When AgPb<sub>16</sub>Zr<sub>12</sub>Ti<sub>3</sub>O<sub>48</sub> (P1) is calculated with r²SCAN, the bulk modulus is 97 GPa.
We ran r²SCAN on BaSr<sub>2</sub>MgSi<sub>2</sub>O<sub>8</sub> (P-3m1) and found that its volume is 13.1 Å³/atom.
We ran HSE06 on NiMnF6 (R-3) and found that its volume is 12.2 Å³/atom.
We ran HSE06 on mercury cadmium telluride (Hg<sub>2</sub>CdTe<sub>3</sub>) (Cmc2<sub>1</sub>) and found that its theoretical least direct gap is 0.52 eV and its theoretical band gap with spin-orbit coupling is 0.22 eV.
When HgIn2Te4 (I-4) is measured, the band gap is 0.86 eV (defect chalcopyrite (uncertain), 298 K) and the density is 6.3 g/cm³ (defect chalcopyrite, structure assignment uncertain). When defect chalcopyrite HgIn<sub>2</sub>Te<sub>4</sub> (I-4) is calculated with HSE06, the theoretical least direct gap is 1.31 eV, the theoretical band gap with spin-orbit coupling is 1.00 eV, the density is 6.16 g/cm³ and the energy above competing phases is -16 meV/atom.
When YIn<sub>7</sub>Si<sub>8</sub>O<sub>28</sub> (C2) is calculated with r²SCANh, the volume is 12.0 Å³/atom.
When Sn<sub>3</sub>GeO<sub>5</sub> (P2<sub>1</sub>) is calculated with HSEsol, the theoretical band gap is 2.17 eV.
When Cu2MgSnSe4 (I-42m) is calculated with HSE06, the energy of formation is -0.66 eV/atom.
We ran r²SCAN on Ga<sub>2</sub>GeS<sub>4</sub> (C2/m) and found that its energy of formation is -0.48 eV/atom.
We ran r²SCAN+rVV10 on potassium copper selenide (KCuSe) (P6<sub>3</sub>/mmc) and found that its bulk modulus is 43 GPa.
When Bi3OTe3 (P63/m) is calculated with r²SCAN+rVV10, the energy of formation is -0.39 eV/atom.
We ran HSE06 on a neutral O vacancy in Al5O6(BO3) (Cmc21) (O-rich) and found that its defect formation energy is 6.42 eV.